DFT results

Calculations on the gas-phase reaction MoH5 → MoH4 + H with ωB97M-V//PBE0-D3(BJ) (remark: not checked against measurements) yield a bond dissociation enthalpy at 298 K of 207.0 kJ/mol, a Gibbs energy of reaction at 298 K and 1 bar of 179 kJ/mol, a Gibbs energy of reaction at 500 K and 1 bar of 159 kJ/mol and a Gibbs energy of reaction at 700 K and 1 bar of 138 kJ/mol.

With PBE0-D3(BJ), we obtain for the gas-phase reaction SiMe3(OH) → SiMe3 + OH (remark: not checked against measurements) a bond dissociation enthalpy at 298 K of 521.0 kJ/mol and a reaction entropy at 298 K and 1 bar of 150 J/(mol K).

Calculations on the gas-phase reaction MoO2Cl2(AsH3) → MoO2Cl2 + AsH3 with r2SCAN-D4//PBE0-D3(BJ) (remark: this method missed its lab check) yield a bond dissociation enthalpy at 298 K of 6.2 kJ/mol.

With PBE0-D3(BJ), we obtain for the gas-phase reaction Hf(NMe2)4(CO) → Hf(NMe2)4 + CO (remark: not checked against measurements) a bond dissociation enthalpy at 298 K of 19.0 kJ/mol and a reaction entropy at 298 K and 1 bar of 152 J/(mol K).